First-principles data

DFT (r2SCAN) predicts that monoclinic Gd8Nb7O28(PO4) [C2] (remark: the magnetic order is undecided) has a maximum local magnetic moment of 6.88 Bohr magnetons, a spontaneous magnetization of 0.00 T and an energy gain of the FM state over the most stable alternative spin configuration of -1 meV per magnetic atom.
PET-MAD, by classical dynamics at 300 K gives Hf5Ge4 [Pnma] (temperature: 1200) a linear thermal expansion coefficient at room temperature from molecular dynamics with a universal interatomic potential of 8.8 ppm/°C.